Simulation summary

CsVP2O7 (P21/c) | r2SCAN+U (remark: the magnetic order is undecided) | largest atomic moment 1.55 μB | magnetisation 0.15 T | lead of parallel spins over the best other order 1 meV per magnetic atom
Ni$_3$IrO$_6$ (R3, rhombohedral) | r2SCAN+U | largest atomic moment 1.59 μB | magnetisation 0.35 T
Mn3Ni4Cu2Ga3 (Immm) | DFT (r2SCAN) | largest atomic moment 3.69 μB | magnetisation 1.04 T | size of the spin polarisation at Fermi level 11 % | lead of parallel spins over the best other order 35 meV per magnetic atom
RbMnBr$_3$ (P6$_3$/mmc, hexagonal) | r2SCAN+rVV10 | largest atomic moment 4.45 μB | magnetisation 0.00 T | lead of parallel spins over the best other order -42 meV per magnetic atom; vs experimental value: ordered moment = 3.6 μB (CsNiCl3 type, for Mn, extrapolated to 0 K, neutron diffraction)
α-CrO(OH) (R3m, rhombohedral) | r2SCAN+U | largest atomic moment 2.42 μB | magnetisation 0.00 T | lead of parallel spins over the best other order -1.4 meV per magnetic atom
NaCrF4 (P-421m) | DFT (r2SCAN) | largest atomic moment 2.34 μB | magnetisation 0.00 T | lead of parallel spins over the best other order -9 meV per magnetic atom
Co$_2$(PO$_4$)F (P$\bar{1}$, triclinic) | r2SCAN+U | largest atomic moment 2.58 μB | magnetisation 0.00 T | lead of parallel spins over the best other order -5 meV per magnetic atom
antiperovskite Mn$_3$IrN (Pm$\bar{3}$m, cubic) | DFT (r2SCAN) | largest atomic moment 3.18 μB | magnetisation 0.00 T | size of the spin polarisation at Fermi level 0.0 % | lead of parallel spins over the best other order -235 meV per magnetic atom
NaGd$_3$N$_2$F$_4$ (P$\bar{3}$m1, trigonal) | DFT (PBE) | largest atomic moment 6.86 μB | magnetisation 0.00 T | lead of parallel spins over the best other order -5 meV per magnetic atom
NaPb$_2$PdF$_{11}$ (Cm, monoclinic) | DFT (r2SCAN) | largest atomic moment 1.34 μB | magnetisation 0.00 T | lead of parallel spins over the best other order -40 meV per magnetic atom
Mn$_3$F$_7$ (P$\bar{1}$, triclinic) | r2SCAN+U | largest atomic moment 4.23 μB | magnetisation 0.00 T | lead of parallel spins over the best other order -8 meV per magnetic atom
Rh2Pt7B (R3m) | DFT (r2SCAN) | largest atomic moment 0.21 μB | magnetisation 0.11 T | size of the spin polarisation at Fermi level 9 % | lead of parallel spins over the best other order 0.0 meV per magnetic atom